{"compound": "I8BrCl3", "space_group": "P1, triclinic", "system": "-2.25% biaxial strain in the (100) plane", "method": "rVV10", "min. optical phonon freq. at Γ (imag. as negative) [1/cm]": 18.03}
{"compound": "Cd2RbCsAs2", "space_group": "P-3m1, trigonal", "method": "DFT-PBEsol", "min. optical phonon freq. at Γ (imag. as negative) [1/cm]": 37.64}
{"compound": "YLi3As2", "space_group": "P-3m1, trigonal", "method": "PET-MAD-S 1.6 (machine-learned potential)", "min. optical phonon freq. at Γ (imag. as negative) [1/cm]": 128.1}
{"compound": "CaCAs2", "space_group": "R-3m, rhombohedral", "method": "DFT-PBEsol", "min. optical phonon freq. at Γ (imag. as negative) [1/cm]": 89.23}
{"compound": "ZrLaC", "space_group": "Pmmn, orthorhombic", "method": "PET-OMat-S (machine-learned potential)", "min. optical phonon freq. at Γ (imag. as negative) [1/cm]": 81.74}
{"compound": "ordered Sc0.25In0.75N", "space_group": "P-43m, cubic", "method": "DFT-r2SCAN", "min. optical phonon freq. at Γ (imag. as negative) [1/cm]": 118.2}
{"compound": "Pb2Zn2CaBa", "space_group": "P-3m1, trigonal", "method": "HSEsol", "min. optical phonon freq. at Γ (imag. as negative) [1/cm]": 33.20}
{"compound": "ThSi2-type yttrium disilicide", "system": "+3% biaxial strain in the (110) plane", "method": "optB88-vdW", "min. optical phonon freq. at Γ (imag. as negative) [1/cm]": 78.77}
{"compound": "MgBaOS", "space_group": "P63mc, hexagonal", "system": "on the lattice of BaCdOS", "method": "PBEsol+U", "min. optical phonon freq. at Γ (imag. as negative) [1/cm]": 46.00, "average electronic part of the relative permittivity": 4.135, "direction-averaged n(0)": 2.033, "signed birefringence (n_ε − n_ω)": -0.096}
{"compound": "Cu5Ag", "space_group": "P4/mmm, tetragonal", "system": "+1.5% uniaxial strain along [110]", "method": "EAM (force field)", "min. optical phonon freq. at Γ (imag. as negative) [1/cm]": 76.48}
{"compound": "RhYH6", "space_group": "R-3m, rhombohedral", "method": "SevenNet-0 (machine-learned potential)", "min. optical phonon freq. at Γ (imag. as negative) [1/cm]": -79.95}
{"compound": "Cd2InTlF4Cl2", "space_group": "I4mm, tetragonal", "system": "at 4 GPa", "method": "DFT-r2SCAN", "min. optical phonon freq. at Γ (imag. as negative) [1/cm]": 21.93, "average electronic part of the relative permittivity": 3.632, "direction-averaged n(0)": 1.906}
{"compound": "La2Ca3", "space_group": "R-3m, rhombohedral", "system": "at 4 GPa", "method": "PET-OMat-S (machine-learned potential)", "min. optical phonon freq. at Γ (imag. as negative) [1/cm]": 35.42}
{"compound": "BeNa2GeSe3S", "space_group": "P1, triclinic", "system": "-1.5% biaxial strain in the (001) plane", "method": "DFT-r2SCAN", "min. optical phonon freq. at Γ (imag. as negative) [1/cm]": 68.13, "average electronic part of the relative permittivity": 5.089, "direction-averaged n(0)": 2.256}
{"compound": "Pt3TaSc2", "space_group": "Immm, orthorhombic", "method": "SevenNet-l3i5 (machine-learned potential)", "min. optical phonon freq. at Γ (imag. as negative) [1/cm]": 12.90}
{"compound": "PbCaC4N4S4", "space_group": "C2, monoclinic", "method": "DFT-r2SCAN", "min. optical phonon freq. at Γ (imag. as negative) [1/cm]": 43.03}
{"compound": "TaSr2NO3", "space_group": "Cmcm, orthorhombic", "system": "-3.6% biaxial strain in the (010) plane", "method": "DFT-PBEsol", "min. optical phonon freq. at Γ (imag. as negative) [1/cm]": -52.96}
{"compound": "Hf3S2SeTe3", "space_group": "R3, rhombohedral", "method": "r²SCAN+rVV10", "min. optical phonon freq. at Γ (imag. as negative) [1/cm]": 62.83}
{"compound": "MgYSn2", "space_group": "P4/mmm", "system": "+0.75% shear strain between [001] and [110]", "method": "DFT-r2SCAN", "min. optical phonon freq. at Γ (imag. as negative) [1/cm]": 82.81}
{"compound": "CaLi2Si", "space_group": "F-43m, cubic", "method": "DFT-PBEsol", "min. optical phonon freq. at Γ (imag. as negative) [1/cm]": 182.7, "signed birefringence (n_ε − n_ω)": 0.000}
{"compound": "Hf4Pd", "space_group": "I4/mmm", "system": "on the lattice of Ti4Pd", "method": "DFT-PBEsol", "min. optical phonon freq. at Γ (imag. as negative) [1/cm]": 93.65}
{"compound": "MoZrHfN3", "space_group": "P63mc, hexagonal", "method": "PET-OMat-S (machine-learned potential)", "min. optical phonon freq. at Γ (imag. as negative) [1/cm]": 56.79}
{"compound": "Zn2Mg2S3Te", "space_group": "R3m, rhombohedral", "system": "+1.5% biaxial strain in the (0001) plane, other dimensions held", "method": "DFT-HSE06", "min. optical phonon freq. at Γ (imag. as negative) [1/cm]": 37.54}
{"compound": "AuCs2Cl", "space_group": "Cmcm, orthorhombic", "method": "PET-MAD-S 1.6 (machine-learned potential)", "min. optical phonon freq. at Γ (imag. as negative) [1/cm]": 13.38}